DFT results

At the binary-encounter-Bethe (BEB) theory on Hartree-Fock orbitals with an ωB97M-V threshold level, gaseous C2Cl4 (name: tetrachloroethylene) (remark: not checked against measurements) shows a total electron-impact ionization cross section at 70 eV of 15.0 Å², a total electron-impact ionization cross section at 100 eV of 14.6 Å², a total electron-impact ionization cross section at 200 eV of 11.5 Å², a total electron-impact ionization cross section at 500 eV of 6.64 Å² and a total electron-impact ionization cross section at 1000 eV of 4.00 Å².
At the RPBE level, Si at the Σ5 (210)[001] symmetric tilt grain boundary in bcc W (one solute atom per 0.90 nm²) (remark: only its sign in r2SCAN was checked against measurements) shows a Rice-Wang change in the work of separation per solute atom (negative if embrittling) (solute left where the cleavage finds it) of -0.42 eV.
At the r2SCAN+rVV10 level, the reaction Si-O + NH3 → Si-NH2 + H-O of one molecule with one Si-O bond in vitreous Al$_2$SiO$_5$ (local geometry of one site picked for a low-energy final state: 1.6 Å bond from the attacked Si (4 O ligands) to the leaving O (bound to 1 Si and 1 Al, 156° apart)) (remark: a learned potential made the glass; other bonds change too) shows a zero-point correction to the energy of the molecule beside the bond before it reacts (relative to the free gas and the empty glass) of 0.15 eV and a zero-point correction to the reaction energy (from the free gas and the empty glass) of 0.16 eV.
According to r2SCAN + Kubo-Greenwood on PBEsol geometries, antisite mixing between the sublattices of nickel disilicide in Fm$\bar{3}$m (chemical long-range order 0.89 on a scale from 0 for random to 1 for ordered, stationary atoms, mean over directions) (remark: not checked against measurements; over 15% unsure, as the sampled cells differ) has a residual resistivity of 67.8 μΩ cm.